DFT results

Crystal	Case	Functional	Remark	Result
TiN(111), with a full layer of O in the places of the next N, and H on one O in three	N atom (in C8H27HfN4; bonded to H, 2 C and Hf; donating an H bond to O; one of 3 alike) of reacted Hf(NMe2)4 (turned into C8H27HfN4 (with H3 from the slab, on O)), coverage 0.62 per nm²	r2SCAN on r2SCAN+rVV10 geometries	an idealized termination; other products may be lower	Bader charge of N (ground state) -1.29 e; range of the initial-state N 1s shifts over the like atoms (highest less lowest) 0.07 eV
AlN(10-10) (clean surface)	surface N atom (bonded to 3 Al, and to B of the adsorbate; 0.1 Å above the adsorbate-free surface's top heavy atom) beside reacted BF3 (split into BF2 (on Al and N) and F (on Al)), θ = 1.08 nm⁻²	r2SCAN on r2SCAN+rVV10 geometries	other products may be lower	Bader charge of N (ground state) -2.35 e; Bader charge of N (with the core hole, counting its charge) -1.75 e
(101) surface of α-cristobalite SiO₂ with a single-silanol density of 4.9 nm⁻²	N atom (in C8H19MoN2S; bonded to C and Mo; one of 2 alike) of the adsorbed product of the step O-Mo(NtBu)2(NMe2)* + H2S → O-Mo(NtBu)2(SH)* + HNMe2 (earlier: Mo(NtBu)2(NMe2)2 binds at O-H and loses NMe2 as HNMe2), θ = 0.61 nm⁻²	r2SCAN on r2SCAN+rVV10 geometries	the product may have lower forms	Bader charge of N (ground state) -1.11 e; Bader charge of N (with the core hole, counting its charge) -1.04 e; adsorbate's gain of Bader electrons with the core hole (which overstates the charge transfer) 0.16; range of the initial-state N 1s shifts over the like atoms (highest less lowest) 0.18 eV